Calculated properties

When PbCdSeTe (#160) (under an applied pressure of 4.5 GPa) is calculated with DFT-r2SCAN, the unit-cell edge length a is 4.231 Å, the lattice constant c is 20.66 Å, the density ρ is 8.181 g/cm^3, the average nearest-neighbor distance is 2.916 Å, the shortest bond length from Se to its first coordination sphere is 2.831 Å and the d_max from Se to its first coordination shell is 3.025 Å.
When L21 TmAu2In is calculated with DFT-PBE, the N(E) within ~0.2 eV of E_F is 3.402 states/eV per atom, the ⟨v_F⟩ is 1.205 10⁵ m/s, the DOS spin polarization near E_F is -86.88 % and the largest local spin magnetic moment μ_spin is 1.334 Bohr magnetons.
We ran PET-OMat-S (machine-learned potential) on AuCuPb4Sn4 (C2) (+2% biaxial strain in the (001) plane) and found that its E_strain is 3.828 meV/atom and its average in-plane stress (tensile positive) is 1.069 GPa.
We ran DFT-PBE on CuAu-ordered In0.5Ga0.5Sb (-2.4% [100] uniaxial strain) and found that its lowest zone-centre optic mode frequency (negative when imaginary) is 39.92 cm^-1.
When CuAu-ordered Ga0.5Al0.5N ((110) biaxial strain, ε = -1.5%) is calculated with DFT-HSE06, the calculated energy gap is 4.2 eV.
When beta-Si3N4 (P63/m) (started as P63) is calculated with PW91, the energy per atom referenced to the P63/m structure is 0.10 meV/atom.
When TiMoSe2Te2 (#187) is calculated with PBE+D3(BJ), the unit-cell edge length a is 3.409 Å, the lattice constant c is 13.30 Å, the density ρ is 6.909 g/cm^3, the average nearest-neighbor distance is 2.647 Å, the shortest bond length from Ti to its first coordination sphere is 2.738 Å and the d_max from Ti to its first coordination shell is 2.738 Å.
We ran PW91 on CoAuSn8 (#21) and found that its calculated energy gap is 0.0 eV.